Calculated properties

an adlayer of NH on Mo(321), 1.11 nm² cell by rev-vdW-DF2 => E_f per adsorbate at 0.9 nm⁻² (average, referenced to NH3(g) and H2(g)) -1.36 eV, E_f per adsorbate at 3.6 nm⁻² (average, referenced to NH3(g) and H2(g)) -1.36 eV, E_f per adsorbate at 5.4 nm⁻² (average, referenced to NH3(g) and H2(g)) -1.30 eV, E_f per adsorbate at 7.2 nm⁻² (average, referenced to NH3(g) and H2(g)) -1.25 eV, E_f per adsorbate at 9.0 nm⁻² (average, referenced to NH3(g) and H2(g)) -1.23 eV, E_f per adsorbate at 10.8 nm⁻² (average, referenced to NH3(g) and H2(g)) -1.13 eV